Computed values

crystal, symmetry, method, result
ordered In2.5Ga0.5Cl4, F-43m, r2SCAN+rVV10, indium 5s occupation number per atom 1.9; normalized first moment of the occupied In 5s projected density of states about the VBM -2.06 eV; indium 5p occupation number per atom 0.8; gallium 4s occupation number per atom 0.9; normalized first moment of the occupied Ga 4s projected density of states about the VBM -9.44 eV; gallium 4p occupation number per atom 1.5
Ca2Cu3AlSi4, P-4m2, r²SCAN, copper 3d occupation number per atom 9.7; centroid of the occupied Cu 3d PDOS (E_F = 0) -3.88 eV; aluminum 3p occupation number per atom 2.3; centroid of the occupied Al 3p PDOS (E_F = 0) -4.64 eV; silicon 3p occupation number per atom 3.4; centroid of the occupied Si 3p PDOS (E_F = 0) -3.35 eV
Rh2Pt2Cu, C2/m, r²SCAN, rhodium 4d occupation number per atom 8.2; centroid of the occupied Rh 4d PDOS (E_F = 0) -2.80 eV; platinum 5d occupation number per atom 8.9; centroid of the occupied Pt 5d PDOS (E_F = 0) -3.72 eV; copper 3d occupation number per atom 9.7; centroid of the occupied Cu 3d PDOS (E_F = 0) -2.48 eV
HfNb2Ge, Cmcm, r²SCAN, germanium 4p occupation number per atom 3.0; centroid of the occupied Ge 4p PDOS (E_F = 0) -3.23 eV
TiTaMn2, P4/mmm, r²SCAN, titanium 3d occupation number per atom 2.9; centroid of the occupied Ti 3d PDOS (E_F = 0) -1.65 eV; tantalum 5d occupation number per atom 4.1; centroid of the occupied Ta 5d PDOS (E_F = 0) -2.53 eV; manganese 3d occupation number per atom 6.0; centroid of the occupied Mn 3d PDOS (E_F = 0) -1.51 eV
Mg2ZnIn, I4/mmm, r²SCAN, zinc 3d occupation number per atom 10; centroid of the occupied Zn 3d PDOS (E_F = 0) -7.52 eV; indium 5s occupation number per atom 1.7; centroid of the occupied In 5s PDOS (E_F = 0) -5.85 eV; indium 5p occupation number per atom 3.5; centroid of the occupied In 5p PDOS (E_F = 0) -2.91 eV
Y2RhSn, P4/mmm, r²SCAN, yttrium 4d occupation number per atom 2.0; centroid of the occupied Y 4d PDOS (E_F = 0) -2.41 eV; rhodium 4d occupation number per atom 8.4; centroid of the occupied Rh 4d PDOS (E_F = 0) -2.49 eV; tin 5s occupation number per atom 1.4; centroid of the occupied Sn 5s PDOS (E_F = 0) -7.59 eV
KSb4F13, I-4, r²SCAN, potassium 3p occupation number per atom 6.0; normalized first moment of the occupied K 3p projected density of states about the VBM -10.49 eV; antimony 5s occupation number per atom 1.7; normalized first moment of the occupied Sb 5s projected density of states about the VBM -4.81 eV; antimony 5p occupation number per atom 1.1; normalized first moment of the occupied Sb 5p projected density of states about the VBM -3.52 eV